Calculated properties

## ordered HgSn0.5Ge0.5As1.5P0.5 in P1
PBEsol results
energy of mixing ΔE_mix (reference states: Hg2SnGeAs4 and Hg2SnGeP4, both in space group I-4): 1.777 meV atom⁻¹

## ordered HgSn0.5Ge0.5As0.5P1.5 in P1
r²SCAN results
energy of mixing ΔE_mix (reference states: Hg2SnGeAs4 and Hg2SnGeP4, both in space group I-4): 2.888 meV atom⁻¹

## ordered HgSn0.5Ge0.5AsP in C2
HSE12s results
remark: doubtful: it includes the strain energy of another functional's geometry
energy of mixing ΔE_mix (reference states: Hg2SnGeAs4 and Hg2SnGeP4, both in space group I-4): 8.504 meV atom⁻¹